Computed values

When the (110) surface of O4 Ta1 Y1 [No. 109] (4.9 Å thick layer) is calculated with DFT (PBEsol), the E_vac − E_CBM is 3.3 eV. When ZnHg7Se4Te4 [P3m1] is calculated with r2SCAN meta-GGA, the ρ is 7.523 g/cm3, the mean nearest-neighbour distance is 2.661 Å, the lattice parameter along the a axis is 8.925 Å, the lattice constant c is 7.346 Å, the average distance between Zn and its 4 nearest neighbours is 2.564 Å and the average distance between Hg and its 4 nearest neighbours is 2.773 Å.